Task: estimate the RPBE result for TiAl in P4/nmm, no. 129.
Answer: density of states within about 0.2 eV of the Fermi level 0.984 states/eV per atom

When SrRuO3 (perovskite, Pnma) at ambient pressure is measured, the ordered moment is 1.4 μB (for Ru, neutron diffraction).
Q: What does DFT (PBE) give for cubic SrRuO3 in Pm-3m (at 5 GPa)?
A: The density of states within about 0.2 eV of the Fermi level is 0.536 states/eV per atom, the spin polarisation near the Fermi level is 4.17 % and the largest spin moment on one atom is 0.816 μB.

Q: What does DFT (PBE) give for Fe<sub>5</sub>Rh<sub>4</sub>Cu in P4/m, no. 83?
A: The density of states within about 0.2 eV of the Fermi level is 0.938 states/eV per atom, the spin polarisation near the Fermi level is -77.40 % and the largest spin moment on one atom is 3.220 μB.

Q: What does PW91 give for AuBiSSe in R3m, no. 160?
A: The density of states within about 0.2 eV of the Fermi level is 0.143 states/eV per atom.